Computed values

Compound  Symmetry  System  Functional  Remark  Result
LaZnSi₂  P2₁/m, #11  -  optB88-vdW  doubtful: it includes the strain energy of another functional's geometry  ΔEf -0.4 eV atom⁻¹
MgZrNi₄  F4̄3m, #216  -  revTPSS  -  ΔEf -0.4 eV atom⁻¹
Cs3Rb2CuBiSb  R3m  -  GLLB-SC  -  electron effective mass m* 0.22 m_0
LuTi₃N₄  P6₃/mmc, #194  -  r2SCAN  -  D(E) averaged from about 0.4 eV below to about 0.4 eV above EF 0.362 states/eV per atom; polycrystalline shear modulus in the Voigt-Reuss-Hill approximation 180.3 GPa; polycrystalline Young's modulus (Hill) 440.1 GPa; c11 496.1 GPa; c12 137.7 GPa; c13 146.9 GPa
Ta5VPtSb  Pmm2  -  rev-vdW-DF2  -  magnetization M 0.2 μB per atom
MgPt2Ni  P4/mmm  spins alternating (100) planes  HSEsol  -  calculated band gap Eg 0.0 eV
C26H18Se2  P-1  at 4 GPa  r²SCAN+D3(BJ)  doubtful  directionally averaged hole effective mass (harmonic mean) 2.245 m_0
ordered Hg₀.₂Zn₀.₈Se₀.₂Te₀.₈  Cm, #8  -  CAM-B3LYP  -  calculated minimum direct band gap 4.070 eV